DFT results

According to RPBE//rev-vdW-DF2, the reaction RuCp2* → Ru(cyclo[CCHCHCHCH])(Cp)* + H* on Ru(0001) precovered with 7.5 H per nm² (1.59 nm² cell) (remark: any barrier to entering the layer is left out) has a transition-state energy relative to the gas-phase reactant of 0.81 eV. At the optB88-vdW//rev-vdW-DF2 level, the reaction Mo((CH3)3CN)2(N(CH3)2)2* → Mo(CH3C(CH2)(CH3)N)((CH3)3CN)(N(CH3)2)2* + H* on Mo(110) precovered with 9.1 NH per nm² (1.75 nm² cell) (remark: the same calculation in rev-vdW-DF2 missed its lab check on clean surfaces' barriers; the layer rearranges into a higher form than its reference, and a lower one may exist; getting through the layer probably has a higher barrier) shows a transition-state energy relative to the gas-phase reactant of -0.57 eV.